PBEsol predicts that Pt$_4$Cu$_5$ [I4/mmm] has a volume per atom of 13.2 Å³/atom. TM predicts that Ti3Co2Al3 [P-62m] (remark: doubtful: it includes the strain energy of another functional's geometry) has a formation energy of -0.46 eV/atom. r²SCAN gives titanium substituting for manganese (Ti$_{\mathrm{Mn}}$) in manganese aluminum [Pm$\bar{3}$m] (on 1 of 16 sublattice sites) a lattice constant a of 3.046 angstrom, a ⟨d$_{NN}$⟩ (dopant site, 8-fold coordination) of 2.678 angstrom and an atomic volume change ΔΩ/Ω$_0$ of 1.463 %. r²SCAN predicts that a slab model of the (100) surface of Ti$_2$Pt$_2$In (thickness ≈ 7 Å, indices referred to the ordered cell, Au substituted for the outermost Pt) has a work function φ of 4.39 eV. HISS predicts that Hf$_3$Zr$_4$CN$_6$ [P1] has an electronic density of states near the Fermi level (within about 0.4 eV) of 0.237 states/eV per atom. r²SCAN+rVV10 predicts that In$_2$GaBSb$_4$ [Pm] has an electronic density of states near the Fermi level (within about 0.4 eV) of 0.114 states/eV per atom. PBEsol predicts that Ca$_4$Pd$_2$N [I4/mmm] has a volume per atom of 22.7 Å³/atom. optPBE-vdW predicts that chlorine substituting for oxygen (Cl$_{\mathrm{O}}$) (next to 1 Cr and 2 Sc) in Sc$_2$IrCrO$_8$ [Cmmm] (6.25% Cl doping) has an electronic density of states near the Fermi level (within about 0.4 eV) of 0.443 states/eV per atom, a spin polarization near E$_F$ of 2.66 %, a total spin magnetic moment of the cell of 4.989 μB and a largest local spin magnetic moment μ$_{spin}$ of 1.456 μB. HSE06 predicts that sulfur substituting for oxygen (S$_{\mathrm{O}}$) (site 1 of 6) in CoI$_2$O$_6$ [P2$_1$] (on 1 of 24 sublattice sites) has a substitution energy of 2.27 eV. SevenNet-l3i5 (machine-learned potential) predicts that a neutral tin vacancy defect (Vac$_{\mathrm{Sn}}$) in Ti$_6$Sn$_2$O [Fm$\bar{3}$m] (36-atom simulation cell, with respect to the elemental phases) has an E$_{form}$ of 2.98 eV. DD-r²SCANH gives BiAlB$_2$O$_6$ [C2] a calculated max. energy gap near E$_F$ of 7.298 eV and a calculated energy of the lowest unoccupied state relative to the highest occupied state of 7.298 eV. r²SCAN predicts that Pb$_4$SnSSe$_4$ [C2/m] (remark: doubtful) has a CBM effective mass of 0.14 m_0. rVV10 gives a neutral selenium vacancy defect (Vac$_{\mathrm{Se}}$) (site 2 of 3) in Ga$_8$Se$_3$S$_5$ [P3m1] (48-atom supercell) a calculated max. energy gap near E$_F$ of 0.466 eV and a calculated energy of the lowest unoccupied state relative to the highest occupied state of 0.466 eV. HISS gives a slab model of the (110) surface of Fr$_3$Bi (t ≈ 10 Å, outermost Fr atoms replaced with Li) (remark: doubtful) an electronic density of states near the Fermi level (within about 0.2 eV) of 0.484 states/eV per atom. HSE06+D3(BJ) gives P substituting for S in HfTiS2Se2 [C2/m] (1 in 12) a substitution energy of 2.75 eV. SevenNet-0 (machine-learned potential) predicts that a neutral calcium vacancy defect (Vac$_{\mathrm{Ca}}$) in CaY$_2$AlO [P4/mmm] (30-atom simulation cell, with respect to the elemental phases) has an E$_{form}$ of 0.90 eV. HSE03 gives the (100) surface of Mg2Cd3Te5 [C2] (10.2 Å film) an electron affinity of 3.91 eV. BEEF-vdW gives tin substituting for aluminum (Sn$_{\mathrm{Al}}$) (9-fold site) in La$_3$NiAl$_5$ [P31m] (on 1 of 15 sublattice sites) (remark: doubtful: it includes the strain energy of another functional's geometry) a substitution energy of -0.48 eV. HISS gives the (110) surface of TiVO4 [Pmma] (5.3 Å film) a largest local spin magnetic moment μ$_{spin}$ of 1.490 μB. PET-OMAD-S (machine-learned potential) gives Be$_2$Hg$_8$Se$_6$Te$_3$S [C2] a highest Γ-point phonon frequency of the simulation cell of 441.6 cm^-1 and a mixing energy relative to BeHg$_4$Se$_3$Te$_2$ and BeHg$_4$Se$_3$S$_2$ in the Imm2 structure of 8.277 meV/atom. r²SCAN+D3(BJ) predicts that Hf$_2$ZrS$_5$Te [P1] has a volume per atom of 24.3 Å³/atom. r²SCAN gives NbAu2 [P6/mmm] an electronic density of states near the Fermi level (within about 0.2 eV) of 0.285 states/eV per atom and a ⟨v$_F$⟩ of 6.602 10⁵ m/s. r²SCAN+D3(BJ)-ATM predicts that mercury substituting for copper (Hg$_{\mathrm{Cu}}$) in Cs$_5$CuO$_2$Te [P4/mmm] (on 1 of 4 sublattice sites) (remark: doubtful: it includes the strain energy of another functional's geometry) has a substitution energy of 1.39 eV. HISS gives Ti$_5$Sn$_3$ [P6$_3$/mcm] an electronic density of states near the Fermi level (within about 0.4 eV) of 0.446 states/eV per atom. PBEsol predicts that Ta substituting for Cr in K2MgH4Cr2O10 [P-1] (1 in 6) (remark: doubtful: the cell isn't fully relaxed) has a total spin magnetic moment of the cell of 1 μB and a largest local spin magnetic moment μ$_{spin}$ of 0.275 μB. SevenNet-0 (machine-learned potential) predicts that Sc$_3$HfPd$_4$ [R$\bar{3}$m] has a lowest Γ-point phonon frequency excluding acoustic modes (imaginary reported as negative) of 25.25 cm^-1. r²SCAN+rVV10 gives Sc substituting for Ge (site 1 of 2) in GeSe2 [Fdd2] (1 in 12) (remark: doubtful: it includes the strain energy of another functional's geometry) a substitution energy of -2.80 eV. DSH predicts that a neutral yttrium-on-scandium antisite (Y$_{\mathrm{Sc}}$) in YScAl$_2$N$_4$ [C2/m] (32-atom supercell) has a calculated max. energy gap near E$_F$ of 2.170 eV and a calculated energy of the lowest unoccupied state relative to the highest occupied state of 2.170 eV. PBEsol+DMFT gives niobium monoboride [Fm$\bar{3}$m] a max. long-lived d moment (PM state) of 0.024 μB, a largest instantaneous d-electron local moment of 1.640 μB and an effective mass enhancement of 1.047. r²SCAN gives C14 TiZn$_2$ a formation energy of -0.29 eV/atom. HSE06 gives tellurium substituting for phosphorus (Te$_{\mathrm{P}}$) in CaRuFeP$_2$ [I$\bar{4}$m2] (on 1 of 10 sublattice sites) an electronic density of states near the Fermi level (within about 0.4 eV) of 0.237 states/eV per atom. In the lab, undoped ZnTe (F-43m) shows a band gap of 2.3 eV (300 K). PBEsol gives zirconium substituting for zinc (Zr$_{\mathrm{Zn}}$) in zinc telluride [P6$_4$22] (on 1 of 12 sublattice sites) (remark: doubtful: the moment doesn't fit the electron count, so bands are partly filled on this k-mesh) a calculated max. energy gap near E$_F$ of 0.505 eV and a calculated energy of the lowest unoccupied state relative to the highest occupied state of 0.000 eV.